Calculated properties

With a learned potential, we obtain for amorphous Sr21.2Al12.3Si8.9O57.5 a mass density of 3.670 g/cm³, a number density of atoms of 65.69 atoms/nm³ and a mean cation co-ordination number of 5.366.

With r2SCAN meta-GGA, we obtain for zirconium-calcium-phosphorus glass (53 at.% Zr, 34 at.% Ca and 13 at.% P) (remark: a learned potential made the glass) a mass density of 3.957 g/cm³, a mean coordination number ⟨r⟩ of 11.7, an average nearest-neighbor bond length of 3.352 Å and a formation energy relative to the pure elements of -0.208 eV atom⁻¹.

With r2SCAN with HSE06's shift, we obtain for amorphous antimony-phosphorus-selenium (40 at.% Sb, 9 at.% P and 51 at.% Se) (remark: a learned potential made the glass) an optical constant n at 1550 nm of 3.513.

With a learned potential, we obtain for amorphous germanium-arsenic-sulfur (19 at.% Ge, 14 at.% As and 67 at.% S) a mass density of 2.549 g/cm³, a number density of atoms of 33.53 atoms/nm³ and an average coordination of 2.526.

Calculations on amorphous La23.5Ti13.8O62.8 with r2SCAN+rVV10 (remark: a learned potential made the glass) yield a mass density of 5.533 g/cm³, a Young's modulus of 87.0 GPa, a mean number of nearest neighbours around a cation of 6.36, an average nearest-neighbor bond length of 2.317 Å and a formation energy relative to the pure elements of -3.63 eV atom⁻¹.

Calculations on amorphous B21.5Y9.2Si7.7O61.5 with r2SCAN with HSE06's shift (remark: a learned potential made the glass) yield a theoretical optical band gap (Tauc) of 6.75 eV and an optical constant n at 633 nm of 1.656.

With r2SCAN with HSE06's shift, we obtain for amorphous Si64Al31Na5 oxide (remark: a learned potential made the glass) a theoretical optical band gap (Tauc) of 6.52 eV and an optical constant n at 633 nm of 1.524.

With r2SCAN meta-GGA, we obtain for amorphous Zr20.9Pb18.6O60.5 (remark: a learned potential made the glass) an ε_s of 22.5.